Computed values

Task: estimate the HISS result for the (100) orthorhombic Ti₃Ga surface (Pmmn, no. 59) (9.2 Å film).
Answer: vacuum work function 4.5 eV

Task: estimate the DFT-PBEsol result for the (0001) trigonal Fe₉PtPd₂ surface (P3̄m1, no. 164) (12.7 Å film).
Answer: vacuum work function 4.9 eV

Task: estimate the DFT-PBEsol result for the (010) orthorhombic Ti₅WGe₂Si₂ surface (Cmmm, no. 65) (6.5 Å film).
Answer: vacuum work function 3.9 eV

Q: What does DFT-PBEsol give for the (101̄0) hexagonal ScAu₅ surface (P6̄2m, no. 189) (4.3 Å film)?
A: The vacuum work function is 5.0 eV.

Q: What does DFT-HSE06 give for the (101) tetragonal La₄YAu₅ surface (P4/mmm, no. 123) (14.4 Å film)?
A: The vacuum work function is 3.2 eV.

Q: What does EV93 give for the (110) surface of Ba4MgIn (P4/mmm) (12.0 Å film)?
A: The vacuum work function is 2.2 eV.

Task: estimate the DFT-HSE06 result for the (110) tetragonal Fe₅WSi₄ surface (P4/mmm, no. 123) (3.8 Å film) (remark: doubtful).
Answer: vacuum work function 4.4 eV

Task: estimate the r²SCAN+SOC result for the (0001) hexagonal MgAg₃ surface (P6₃/mmc, no. 194) (4.7 Å film) (remark: doubtful).
Answer: vacuum work function 4.1 eV

Q: What does DFT-r2SCAN give for the (101̄0) trigonal Zr₂N surface (P3̄m1, no. 164) (14.1 Å film)?
A: The vacuum work function is 3.2 eV.

Task: estimate the HISS result for the (101) tetragonal Nb₂Pt surface (I4/mcm, no. 140) (12.0 Å film).
Answer: vacuum work function 4.4 eV

Q: What does DFT-r2SCAN give for the (100) monoclinic Y₆CSe₃S₂ surface (C2/m, no. 12) (9.5 Å film)?
A: The vacuum work function is 3.4 eV.

Q: What does DFT-r2SCAN give for Cl substituting for S (next to 1 Sn and 2 Ti) in a sheet of Hf2Ti2SnS10 (1 in 30)?
A: The vacuum work function is 5.6 eV.

Q: What does DFT-PBEsol give for the (001) cubic LiO₂ surface (Pa3̄, no. 205) (7.2 Å film)?
A: The vacuum work function is 5.5 eV.

Q: What does DFT-HSE06 give for the (0001) hexagonal Mn₃Fe surface (P6₃/mmc, no. 194) (11.7 Å film)?
A: The vacuum work function is 5.0 eV.

Q: What does DFT-HSE06 give for the (101̄0) hexagonal Mg₃Pd₂Ag₃ surface (P6̄2m, no. 189) (6.3 Å film) (remark: doubtful)?
A: The vacuum work function is 4.0 eV.

Task: estimate the DFT-PBEsol result for the (100) tetragonal SrNiGeN surface (P4/nmm, no. 129) (3.8 Å film).
Answer: vacuum work function 2.8 eV

Q: What does optB88-vdW give for the (010) surface of ScHfAu4 (C2/m) (7.0 Å film)?
A: The vacuum work function is 4.4 eV.

Task: estimate the v2-sregTM result for the (010) orthorhombic Pd₆Ag₅Bi surface (Cmmm, no. 65) (18.7 Å film).
Answer: vacuum work function 4.7 eV

Q: What does r²SCAN+SOC give for the (101) tetragonal Nb₃Pd₂ surface (I4/mmm, no. 139) (5.5 Å film)?
A: The vacuum work function is 4.3 eV.

Task: estimate the DFT-r2SCAN result for the (112̄0) rhombohedral SrIrZnSn surface (R3m, no. 160) (4.4 Å film).
Answer: vacuum work function 3.2 eV

Task: estimate the DFT-r2SCAN result for the (112̄0) rhombohedral Rh₂Co₅Ni surface (R3m, no. 160) (3.8 Å film).
Answer: vacuum work function 4.4 eV

Task: estimate the optPBE-vdW result for the (100) tetragonal ZrCuGeAs surface (P4/nmm, no. 129) (5.5 Å film).
Answer: vacuum work function 4.7 eV

Task: estimate the DFT-PBEsol result for the (110) tetragonal ReGaSi surface (P4/nmm, no. 129) (6.7 Å film).
Answer: vacuum work function 4.4 eV

Task: estimate the DFT-r2SCAN result for the (110) tetragonal Ca₃ZrPd₄ surface (P4/mmm, no. 123) (9.6 Å film).
Answer: vacuum work function 3.1 eV